DFT results

[r2SCAN] Sc4Sb3Se in Cmmm: superconducting T_c for a Coulomb pseudopotential of 0.10 = 0.00 K, superconducting T_c for a Coulomb pseudopotential of 0.16 = 0.00 K
[r2SCAN+U+rVV10] CsTiBr3 in C2/m, at 300 K: v_median of heat carriers along the axis of smallest κ = 1.2 km/s, median lifetime of phonons carrying heat along the worst-conducting direction = 4.8 ps
[HSE06 + spin-orbit coupling] alpha-As2Se3: thermoelectric power of the undoped crystal at 900 K = 2 uV/K
[r2SCAN+rVV10] MgPSe2S in C2/m: distance to the convex hull = 3 meV/atom, cohesive energy E_c = 3.56 eV per atom, density ρ = 3.55 g/cm3